## Sc₄PdZnAl₂ (R-3m, rhombohedral)
r²SCAN+D3(BJ) results
density of states within about 0.4 eV of the Fermi energy: 0.584 states/eV per atom

## Ba₃Ti₂InO₉ (P-3m1, trigonal)
BLYP results
density of states within about 0.4 eV of the Fermi energy: 0.599 states/eV per atom

## Ti₇Al (Fm-3m, cubic), Ga_Al defect, 1 in 4
DFT (PBEsol) results
density of states within about 0.4 eV of the Fermi energy: 1.461 states/eV per atom

## ZrTi₆Sn₄ (R-3m, rhombohedral), V_Sn⁰ defect (10-fold site), 33-atom cell
r2SCAN meta-GGA results
density of states within about 0.4 eV of the Fermi energy: 1.024 states/eV per atom

## Rh3CuAl4 (Pmmm), neutral Cu vacancy, 32-atom cell
r²SCAN+D3(BJ)-ATM results
density of states within about 0.4 eV of the Fermi energy: 0.347 states/eV per atom

## Nb3In (Pm-3n), V substituting for In, 12.5% V
rev-vdW-DF2 results
density of states within about 0.4 eV of the Fermi energy: 1.211 states/eV per atom

## FeIr₇ (I4/mmm, tetragonal), Mn_Fe defect, 1 in 4
r2SCAN meta-GGA results
density of states within about 0.4 eV of the Fermi energy: 0.815 states/eV per atom
spin polarization near the Fermi level: -4.22 %
highest spin magnetic moment among all atomic sites: 3.576 μ_B

## L12 titanium trialuminide (Pm-3m, cubic), Hf_Ti defect, 1 in 8
DFT (PBEsol) results
density of states within about 0.4 eV of the Fermi energy: 0.542 states/eV per atom

## BaGa (I4/mmm, tetragonal), Sn_Ga defect, 6.25% Sn
r2SCAN meta-GGA results
remark: doubtful: the cells may differ in a second way, such as a distortion that only some of them made, so their differences needn't come from the stated change
density of states within about 0.4 eV of the Fermi energy: 0.600 states/eV per atom

## Sr₂NiGe (R3m, rhombohedral), V_Sr⁰ defect (site 1 of 2), 28-atom cell
HSE06 hybrid DFT results
density of states within about 0.4 eV of the Fermi energy: 0.634 states/eV per atom

## Mg4Ta3TiN8 (R-3m), C substituting for N (next to 3 Mg, 2 Ta and 1 Ti), 1 in 16
HSE06 hybrid DFT results
density of states within about 0.4 eV of the Fermi energy: 0.201 states/eV per atom

## HfZrPtTe₆ (P3m1, trigonal), V_Zr⁰ defect, 36-atom cell
r²SCAN+D3(BJ) results
density of states within about 0.4 eV of the Fermi energy: 0.333 states/eV per atom

## Ti₂Rh₂CoCuAl₂ (P-4m2, tetragonal), Pb_Al defect, 1 in 8
DFT (PBEsol) results
density of states within about 0.4 eV of the Fermi energy: 0.632 states/eV per atom
spin polarization near the Fermi level: 12.06 %
cell spin magnetic moment: 5.096 μ_B
highest spin magnetic moment among all atomic sites: 1.095 μ_B

## Ba₂La₄As₃N₂ (I4/mmm, tetragonal)
DFT (PBEsol) results
density of states within about 0.4 eV of the Fermi energy: 0.270 states/eV per atom

## LaPdIn₄ (Cmcm, orthorhombic)
HISS results
density of states within about 0.4 eV of the Fermi energy: 0.277 states/eV per atom

## TiAl2 (Cmmm), Ru substituting for Al (site 1 of 3), 6.25% Ru
DFT (PBEsol) results
density of states within about 0.4 eV of the Fermi energy: 0.574 states/eV per atom

## Ag₅Bi₂O₆ (P-31m, trigonal)
HSE06 hybrid DFT results
density of states within about 0.4 eV of the Fermi energy: 0.192 states/eV per atom

## tungsten (W) (Pm-3n, cubic), Si_W defect (12-fold site), 1 in 32
DFT (PBEsol) results
density of states within about 0.4 eV of the Fermi energy: 0.488 states/eV per atom

## L10 NiFe (P4/mmm, tetragonal), Bi_Fe defect, 1 in 16
DFT (PBEsol) results
density of states within about 0.4 eV of the Fermi energy: 0.804 states/eV per atom
spin polarization near the Fermi level: -34.35 %
cell spin magnetic moment: 47.62 μ_B
highest spin magnetic moment among all atomic sites: 2.667 μ_B

## TiNb₂Ge₆ (C222, orthorhombic), V_Nb⁰ defect, 36-atom cell
OFR2 results
density of states within about 0.4 eV of the Fermi energy: 0.370 states/eV per atom

## LaRuIrAsP (C2221)
rVV10+SOC results
density of states within about 0.4 eV of the Fermi energy: 0.564 states/eV per atom

## WMo₂AlN₄ (P3m1, trigonal), V_Mo⁰ defect (site 1 of 2), 32-atom cell
r2SCAN meta-GGA results
density of states within about 0.4 eV of the Fermi energy: 0.401 states/eV per atom

## Hf₂Ge (I4/mcm, tetragonal), Be_Ge defect, 12.5% Be
r2SCAN meta-GGA results
density of states within about 0.4 eV of the Fermi energy: 0.543 states/eV per atom

## Fe₅Al₈ (I-43m, cubic), Ag_Fe defect (13-fold site), 1 in 10
MS-B86bl results
density of states within about 0.4 eV of the Fermi energy: 0.420 states/eV per atom
spin polarization near the Fermi level: -33.58 %
cell spin magnetic moment: 13.31 μ_B
highest spin magnetic moment among all atomic sites: 2.095 μ_B